crystal & space group & system & method & remark & result \\
\hline
NbN (niobium nitride) & #109 & - & DFT-HSE06 & - & computed smallest valence-to-conduction band gap at the same k-point 1.208 eV \\
CoRu & #156 & - & BLYP & - & net magnetic moment μ 0.57 μB per atom \\
Pb$_2$Si$_4$C$_5$Ge & #156 & - & rev-vdW-DF2 & - & E$_{form}$ 0.35 eV/atom \\
LiCo6N4 & P-6m2 & - & DFT-PBE & doubtful & E$_{form}$ 0.27 eV/atom \\
IrAl & Pnma & - & DFT-PBEsol & - & near-Fermi-level density of states (DOS, window half-width ≈ 0.2 eV) 0.458 states/eV per atom \\
CaI$_2$ (calcium iodide) & #58 & uniaxial strain ∥ [010]: -0.8% & DFT-r2SCAN & - & V/N 41.7 Å³/atom \\
KZnP & P63/mmc & +2% biaxial strain in the (0001) plane, other dimensions held & revPBE & - & lowest zone-centre optic mode frequency (negative when imaginary) 50.40 1/cm \\
AlGaP$_2$ & #115 & - & rVV10 & - & bulk modulus 79 GPa \\